Simulation summary

HgCd2ZnSe4 (I-42m, tetragonal); r2SCAN; ρ 6.13 g cm⁻³; decomposition energy ΔE_d (compound minus competing phases) 8 meV/atom; cohesive energy per atom 2.43 eV per atom
Al2SiTe (I-42d); HSE06+D3; magnetic moment per atom 0.0 μB/atom
LiMnF3 (R3c, rhombohedral); r²SCAN+U; magnetic moment per atom 0.0 μB/atom
FeAs2 (Pnnm, orthorhombic), temperature: 300, grain: 50; Boltzmann equation in PET-MAD, on a structure that the potential relaxed and DFT didn't; average phonon thermal conductivity at 300 K from Boltzmann transport with an ML potential 35.54 W/(m·K); largest eigenvalue of the κ_l tensor at 300 K (MLIP + BTE) 39.31 W/(m·K); LTC in the most thermally resistive direction at 300 K from the phonon Boltzmann equation with MLIP force constants 32.02 W/(m·K); lattice thermal conductivity anisotropy ratio κ_max/κ_min at 300 K (BTE, machine-learned potential) 1.23; average isotopically pure lattice thermal conductivity at 300 K (BTE, machine-learning potential) 35.75 W/(m·K); mean relative phonon linewidth at 300 K (BTE, machine-learning potential) 0.32 %
LiCuMo2N4 (R3m, rhombohedral); r²SCAN+rVV10 (remark: the magnetic order is undecided); magnetic moment per atom 0.0 μB/atom
Ti11N20 (P4/mmm, tetragonal); r2SCAN; E_form -1.3 eV per atom
BaTe3 (P-42_1m, tetragonal); HSE06; theoretical direct band gap 1.60 eV
LuInS2 (R-3m), temperature: 300, bands: hse06, carriers: electrons, doping: 19; perturbation theory (r²SCAN); high-frequency dielectric constant used as input to AMSET 8.0